Calculations on initially bare Mo(110), after adsorbing 14.3 N per nm² (0.84 nm² cell) with r²SCAN+rVV10 (remark: a rebuilt layer, which a real surface needn't reach) yield an average Bader charge, before surface modification, on surface Mo atoms that receive 1 added N of 0.07 e, a mean QTAIM (Bader) atomic charge of surface Mo in the modified surface, 1 added N attached of 0.27 e, a mean Mo–Mo back-bond length before modification, for back bonds that stay intact, surface Mo bonded to 1 of the added N of 2.711 angstrom and a mean Mo–Mo back-bond length after modification, intact back bonds of surface Mo bonded to 1 added N of 2.765 angstrom.
With r²SCAN+rVV10, we obtain for AlN(0001) (initially 0.75 ML NH₂ + 0.25 ML NH₃ filling the Al top sites) with 6.0 Br atoms per nm² in place of NH₂ (1.00 nm^2 surface supercell) (remark: a rebuilt layer, which a real surface needn't reach; the polar slab has an unscreened field) a mean Bader charge before the modification, lifted surface Al bonded to 1 Br of the added atoms of 2.50 e and an average Bader charge after modification on lifted surface Al bonded to 1 added Br of 2.49 e.
With r²SCAN+rVV10, we obtain for initially bare Si(100), with buckled dimers (p(2×2)), after adsorbing 3.4 HF per nm² (1.18 nm² cell) an average Bader charge, before surface modification, on surface Si atoms that receive 1 added F of 0.32 e, a mean QTAIM (Bader) atomic charge of surface Si in the modified surface, 1 added F attached of 0.83 e, a mean Si–Si back-bond length before modification, for back bonds that stay intact, surface Si bonded to 1 of the added F of 2.369 angstrom and a mean Si–Si back-bond length after modification, intact back bonds of surface Si bonded to 1 added F of 2.375 angstrom.
Calculations on restructured a-Al₂O₃ with F after substituting 2 F for each of 1.8 O atoms per nm² (1.11 nm^2 surface supercell) with r²SCAN+rVV10 (remark: a rebuilt layer, which a real surface needn't reach; one patch of a glass that a learned potential made) yield an average Bader charge, before surface modification, on surface Al atoms that receive 1 added F of 2.60 e, a mean QTAIM (Bader) atomic charge of surface Al in the modified surface, 1 added F attached of 2.61 e, an average length of intact back bonds to F and O before modification, for surface Al that bonds to 1 added F of 1.827 angstrom and a mean back-bond length after the modification step for surface aluminum bearing 1 added F (intact bonds to fluorine and oxygen only) of 1.811 angstrom.
With r²SCAN+rVV10, we obtain for NiAl(110) slab, initially bare, with O surface coverage of 26.0 atoms per square nanometre (0.92 nm^2 surface supercell) (remark: a rebuilt layer, which a real surface needn't reach) an average Bader charge, before surface modification, on surface Ni atoms that receive 1 added O of -1.78 e, a mean QTAIM (Bader) atomic charge of surface Ni in the modified surface, 1 added O attached of -0.04 e, a d_bb(Ni–Al), mean over intact back bonds, before modification, surface Ni bonded to 1 added O of 2.458 angstrom and a ⟨d(Ni–Al)⟩ of the intact back bonds after modification for surface Ni bonded to 1 of the added O atoms of 2.538 angstrom.
With r²SCAN+rVV10, we obtain for a rutile-type SnO₂(110) slab with 2.3 HCl per nm² adsorbed on its originally bare surface (1.29 nm^2 surface supercell) (remark: sensitive to the slab's thickness) an average Bader charge, before surface modification, on surface O atoms that receive 1 added H of -1.22 e, a mean QTAIM (Bader) atomic charge of surface O in the modified surface, 1 added H attached of -1.26 e, a d_bb(O–Sn), mean over intact back bonds, before modification, surface O bonded to 1 added H of 1.978 angstrom and a ⟨d(O–Sn)⟩ of the intact back bonds after modification for surface O bonded to 1 of the added H atoms of 2.101 angstrom.
With r²SCAN+rVV10, we obtain for hydroxyl-covered MgO(111) with a starting bridging OH coverage of 13.1 nm⁻², after ligand exchange of 9.8 OH per nm² for Cl (0.92 nm^2 surface supercell) (remark: a rebuilt layer, which a real surface needn't reach; this coverage is unstable against its neighbours, or a lower structure was missed) a mean Bader charge before the modification, lifted surface Mg bonded to 5 Cl of the added atoms of 1.75 e and an average Bader charge after modification on lifted surface Mg bonded to 5 added Cl of 1.73 e.
Calculations on initially bare Rh(100), after adsorbing 3.5 O per nm² (1.15 nm² cell) with r²SCAN+rVV10 (remark: its electronic state is in doubt) yield an average Bader charge, before surface modification, on surface Rh atoms that receive 1 added O of -0.04 e, a mean QTAIM (Bader) atomic charge of surface Rh in the modified surface, 1 added O attached of 0.17 e, a mean Rh–Rh back-bond length before modification, for back bonds that stay intact, surface Rh bonded to 1 of the added O of 2.650 angstrom and a mean Rh–Rh back-bond length after modification, intact back bonds of surface Rh bonded to 1 added O of 2.666 angstrom.
With r²SCAN+rVV10, we obtain for initially bare Ge(100), with buckled dimers (p(2×2)), after adsorbing 1.6 H per nm² (1.28 nm² cell) an average Bader charge, before surface modification, on surface Ge atoms that receive 1 added H of 0.07 e, a mean QTAIM (Bader) atomic charge of surface Ge in the modified surface, 1 added H attached of 0.32 e, a mean Ge–Ge back-bond length before modification, for back bonds that stay intact, surface Ge bonded to 1 of the added H of 2.500 angstrom and a mean Ge–Ge back-bond length after modification, intact back bonds of surface Ge bonded to 1 added H of 2.470 angstrom.
Calculations on SiO₂(101) (α-cristobalite, 4.9 F/nm² termination + 0.6 adsorbed HF/nm²) (1.63 nm^2 surface supercell) with r²SCAN+rVV10 (remark: a rebuilt layer, which a real surface needn't reach) yield a mean Bader charge before the modification, lifted surface O bonded to 1 H of the added atoms of -1.68 e, an average Bader charge after modification on lifted surface O bonded to 1 added H of -1.44 e, an average length of the intact O–Si back bonds before surface modification (lifted surface O bonded to 1 added H) of 1.615 angstrom and a mean bond length after surface treatment for the retained back bonds to silicon of a lifted surface oxygen atom binding 1 added H of 1.607 angstrom.
With r²SCAN+rVV10, we obtain for β-Si₃N₄(0001) with 6.0 NH₂ and 6.0 NH per nm², after adsorbing 0.7 HCl per nm² (1.50 nm^2 surface supercell) an average Bader charge, before surface modification, on surface N atoms that receive 1 added H of -1.57 e and a mean QTAIM (Bader) atomic charge of surface N in the modified surface, 1 added H attached of -1.41 e.
Calculations on F-bearing a-HfO₂ + 1.7 HF(ads)/nm² in a rearranged geometry (1.20 nm^2 surface supercell) with r²SCAN+rVV10 (remark: a rebuilt layer, which a real surface needn't reach; one patch of a glass that a learned potential made) yield an average Bader charge, before surface modification, on surface Hf atoms that receive 1 added F of 2.72 e, a mean QTAIM (Bader) atomic charge of surface Hf in the modified surface, 1 added F attached of 2.77 e, an average length of intact back bonds to F and O before modification, for surface Hf that bonds to 1 added F of 2.062 angstrom and a mean back-bond length after the modification step for surface hafnium bearing 1 added F (intact bonds to fluorine and oxygen only) of 2.073 angstrom.
With r²SCAN+rVV10, we obtain for initially bare Pd(111), after adsorbing 5.1 H per nm² (0.79 nm² cell) (remark: its electronic state is in doubt; r2SCAN+rVV10's magnetism here may be an artefact) an average Bader charge, before surface modification, on surface Pd atoms that receive 1 added H of -0.04 e, a mean QTAIM (Bader) atomic charge of surface Pd in the modified surface, 1 added H attached of 0.01 e, a mean Pd–Pd back-bond length before modification, for back bonds that stay intact, surface Pd bonded to 1 of the added H of 2.754 angstrom and a mean Pd–Pd back-bond length after modification, intact back bonds of surface Pd bonded to 1 added H of 2.759 angstrom.
Calculations on monolayer MoS2, after adsorbing 5.7 O per nm² (1.40 nm² cell) with r²SCAN+rVV10 (remark: a rebuilt layer, which a real surface needn't reach) yield a mean Bader charge before the modification, lifted surface S bonded to 4 O of the added atoms of -0.66 e and an average Bader charge after modification on lifted surface S bonded to 4 added O of 3.98 e.
With r²SCAN+rVV10, we obtain for initially bare W(110), after adsorbing 28.3 O per nm² (0.85 nm² cell) (remark: a rebuilt layer, which a real surface needn't reach) an average Bader charge, before surface modification, on surface W atoms that receive 1 added O of 0.07 e, a mean QTAIM (Bader) atomic charge of surface W in the modified surface, 1 added O attached of 0.35 e, a mean W–W back-bond length before modification, for back bonds that stay intact, surface W bonded to 1 of the added O of 2.730 angstrom and a mean W–W back-bond length after modification, intact back bonds of surface W bonded to 1 added O of 2.756 angstrom.
With r²SCAN+rVV10, we obtain for the Cu(100) surface carrying 11.8 adsorbed iodine atoms per nm², with no termination before adsorption (1.01 nm^2 surface supercell) (remark: a rebuilt layer, which a real surface needn't reach) an average Bader charge, before surface modification, on surface Cu atoms that receive 2 added I of -0.02 e, a mean QTAIM (Bader) atomic charge of surface Cu in the modified surface, 2 added I attached of 0.17 e, a mean Cu–Cu back-bond length before modification, for back bonds that stay intact, surface Cu bonded to 2 of the added I of 2.497 angstrom and a mean Cu–Cu back-bond length after modification, intact back bonds of surface Cu bonded to 2 added I of 2.528 angstrom.